compound	symmetry	system	functional	remark	result	experimental value
ordered MgHf₀.₅Zr₀.₅O₃	R3	-	r2SCAN meta-GGA	-	bulk modulus 167 GPa	-
silver sulfide (Ag₂S)	Fd3̄m	-	r2SCAN meta-GGA	-	density 6.80 g/cm³; energy above competing phases 130 meV/atom; cohesive energy 2.89 eV/atom; states at Fermi level 0.03 per eV per atom	Ag2S (P21/c): cohesive energy = 3.03 eV per atom (heats of formation); Ag2S (β, acanthite, P21/c): density = 7.326 g/cm³
O6 Sb1 W1 Y1	P2/c	-	r2SCAN meta-GGA	-	formation energy -2.6 eV/atom	-
molybdenum monoboride (MoB)	Pnma	(310) surface plane	r2SCAN meta-GGA	-	surface energy 2.9 J/m2	-
Ge3 O14 Pd1 Sc4	R3̄m	-	r2SCAN meta-GGA	-	shear modulus 130 GPa; Young's modulus 329 GPa	-
Ga1 Zr3	Pm3̄n	-	r2SCAN meta-GGA	the magnetic order is undecided	largest atomic moment 0.04 μB; magnetisation 0.04 T; size of the spin polarisation at Fermi level 34 %	-
O4 Rh2 Tl1	P2₁/m	-	r2SCAN meta-GGA	-	computed band gap 0.0 eV	-
neodymium aluminate perovskite	R3̄c	interstitial nickel atom	r2SCAN, against HSE06's band edges	4f levels left out	defect's donor level, below the conduction-band bottom 1.15 eV; defect's deepest level, from the nearer band edge 2.67 eV	-